Q: What does r2SCAN give for Ca3Ta2O8 (C2/c)?
A: The m_h* (∥ c) is 1.2 m_0.

Task: estimate the r2SCAN result for Y5AgS8 (I-4).
Answer: in-plane (ab) hole effective mass 0.95 m_0 and m_h* (∥ c) 12 m_0

Q: What does r2SCAN+rVV10 give for Cd(BrO3)2·2H2O (P2_12_12_1)?
A: The a-axis hole effective mass is 24 m_0, the m_h* (∥ c) is 24 m_0 and the b-axis hole mass m_h,b is 27 m_0.

Q: What does r2SCAN+U+rVV10 give for Tl3Mn2GeCl9 (P-3m1)?
A: The in-plane (ab) hole effective mass is 0.98 m_0 and the m_h* (∥ c) is 3.3 m_0.

Task: estimate the r2SCAN+rVV10 result for C7H9ClN4O (P-1).
Answer: effective mass of holes in a direction inclined at 2° to [1−10] 6.7 m_0, effective mass of holes in a direction inclined at 34° to [110] 16 m_0 and effective hole mass along a direction tilted 15° from the normal to the a–b plane 42 m_0

Q: What does r2SCAN+rVV10 give for C12H9MnO3S (P2_1/m)?
A: The b-axis hole mass m_h,b is 1.7 m_0, the effective mass of holes in a direction inclined at 19° to [101] is 7.9 m_0 and the effective mass of holes in a direction inclined at 6° to [10−1] is 8.7 m_0.

Q: What does r2SCAN give for Ra2Cu2US5 (C2/m)?
A: The b-axis hole mass m_h,b is 0.90 m_0 and the a-axis hole effective mass is 11 m_0.

Task: estimate the r2SCAN+rVV10 result for Re2SCl12 (P2_1/m).
Answer: b-axis hole mass m_h,b 28 m_0 and a-axis hole effective mass 46 m_0

Task: estimate the r2SCAN+rVV10 result for BiSb3S6 (P21/m).
Answer: b-axis hole mass m_h,b 1.4 m_0, effective hole mass along a direction tilted 7° from the normal to the a–b plane 1.7 m_0 and hole band mass in a direction inclined at 7° to [100] 3.8 m_0

Q: What does r2SCAN+rVV10 give for C13H9AuCl3N (P-1)?
A: The effective mass of holes in a direction inclined at 18° to [1−10] is 10 m_0, the effective mass of holes in a direction inclined at 18° to [11−1] is 22 m_0 and the m* of holes at 18° from the c-axis is 33 m_0.

Q: What does r2SCAN+rVV10 give for NaLa2PaS6 (R3)?
A: The in-plane (ab) hole effective mass is 5.5 m_0 and the m_h* (∥ c) is 6.1 m_0.

Task: estimate the r2SCAN+rVV10 result for CsRb2CdCl5 (I4/mcm).
Answer: in-plane (ab) hole effective mass 15 m_0 and m_h* (∥ c) 3.2 m_0

Q: What does r2SCAN give for TiO2 (Pnma)?
A: The m_h* (∥ c) is 2.2 m_0, the b-axis hole mass m_h,b is 4.6 m_0 and the a-axis hole effective mass is 5.9 m_0.
In experiments on TiO2 (anatase, I41/amd), the hole mass is 0.8 m_e (298 K).

Task: estimate the r2SCAN result for anti-Ruddlesden–Popper Ca4As2O (I4/mmm).
Answer: in-plane (ab) hole effective mass 0.88 m_0 and m_h* (∥ c) 0.59 m_0

Task: estimate the r2SCAN result for TlBa2O3Br (P4/nmm).
Answer: in-plane (ab) hole effective mass 0.52 m_0

Q: What does r2SCAN+rVV10 give for RbHfH2Cl8 (P-1)?
A: The hole band mass in a direction inclined at 17° to [100] is 5.2 m_0, the m_h* (16° from b*) is 18 m_0 and the m* of holes at 14° from the c-axis is 45 m_0.